Pd₃AgCuAu₃In₄ (space group P3m1, No. 156); SevenNet-0 (machine-learned potential) (remark: doubtful: the cell and its end members may not have kept one structure); energy of mixing from Pd3AgCu4In4 and Pd3AgAu4In4 in the P3m1 structure: -3.102 meV/atom